First-principles data

[HSEsol] ordered Sn0.3Ge0.5Si0.2O2 [#35]: magnetization M = 0.00 μB/atom
[DFT (LDA)] LiCd3 [Pm-3m]: magnetization M = 0.00 μB/atom
[r2SCAN+rVV10] rhombohedral BaTiO3: magnetization M = 0.00 μB/atom
[DFT-r2SCAN] La4C3 [#220]: magnetization M = 0.00 μB/atom
[r2SCAN+rVV10] ordered Rb2Mg1.5Hg1.5Te4 [#23]: magnetization M = 0.00 μB/atom
[r2SCAN+rVV10] ordered GeSe0.8S0.2 [#12]: magnetization M = 0.00 μB/atom
[r2SCAN+rVV10] Ba2ErPaO6 [C2/m] (remark: 4f moments left out): magnetization M = 0.00 μB/atom
[DFT-r2SCAN] Be2AlVO6 [#2]: magnetization M = 0.00 μB/atom
[r2SCAN+rVV10] ordered Ga0.5Al0.5GeSi2Te [#160]: magnetization M = 0.00 μB/atom
[r2SCAN+rVV10] HfZrS6 [Pm]: magnetization M = 0.00 μB/atom
[r2SCAN+rVV10] Sb2O3 [Fd-3m]: magnetization M = 0.00 μB/atom
[r2SCAN+rVV10] Ta3As2 [#139]: magnetization M = 0.00 μB/atom
[DFT (LDA)] YB [P63/mmc]: magnetization M = 0.00 μB/atom
[r2SCAN+rVV10] Ti3Nb3W2O16 [#5]: magnetization M = 0.00 μB/atom
[DFT-HSE06] K2AgAlAs2 [#72]: magnetization M = 0.00 μB/atom
[r2SCANh] GaSi4As [#19]: magnetization M = 0.00 μB/atom
[r2SCAN+rVV10] ordered In0.8Ga0.2N [#4]: magnetization M = 0.00 μB/atom
[DFT-r2SCAN] Sr2EuMgSi2O8 [#2] (remark: the magnetic order is undecided): magnetization M = 0.50 μB/atom
[r2SCAN+rVV10] CdInTeI [#160]: magnetization M = 0.00 μB/atom
[DFT-r2SCAN] La4Hf3O12 [#148]: magnetization M = 0.00 μB/atom
[r2SCAN+rVV10] CaGe2S2 [R-3m]: magnetization M = 0.00 μB/atom
[DFT-r2SCAN] ScAl3O6 [R3]: magnetization M = 0.00 μB/atom
[DFT-HSE06] Be2SeS [P-4m2]: magnetization M = 0.00 μB/atom
[r2SCAN+rVV10] K2NaTaSe2S2 [#42]: magnetization M = 0.00 μB/atom